Calculated properties

| Crystal | Space group | Method | Cell volume per atom [A^3/atom] |
|---|---|---|---|
| V2HfSiC4 | P3m1, #156 | DFT-PBEsol | 12 |
| InAu6 | R-3, #148 | PET-OMat-S (machine-learned potential) | 19 |